Simulation summary

compound	space group	method	RPA energy relative to the other polymorph [meV atom⁻¹]
RuPt	R-3m, no. 166	the RPA on two polymorphs (on r2SCAN's orbitals)	8
rock salt MgSe	Fm-3m, no. 225	the RPA on two polymorphs (on r2SCAN's orbitals)	-7